DFT results

Task: estimate the r2SCAN+rVV10 result for a Pbcn TiO$_{2}$ (110) slab model (α-PbO$_{2}$ prototype, 5 cation layers, no substrate) (Miller indices referred to a 4.5 × 5.5 × 4.9 Å cell, clean surface) (remark: not checked against measurements).
Answer: layer-averaged bond length for cation layer 1 (layer 1 outermost, both faces averaged) 1.909 Å, layer-averaged bond length for cation layer 2 (layer 1 outermost, both faces averaged) 1.940 Å and layer-averaged bond length for cation layer 3 (layer 1 outermost, both faces averaged) 1.942 Å

Q: What does TASK on r2SCAN geometries give for InGaZnO$_{4}$:Y (R3m, 25% substitution on the In site, [Y] = 3.1×10²¹ cm⁻³) (gallium and zinc occupying different crystal layers, neutral dopant superlattice, r2SCAN cell parameters of the undoped host, SOC excluded) (remark: not checked against measurements)?
A: The calculated band gap of the pristine host is 2.669 eV and the calculated energy gap between the highest occupied and lowest unoccupied bands of the doped cell on the k-point mesh is 2.994 eV.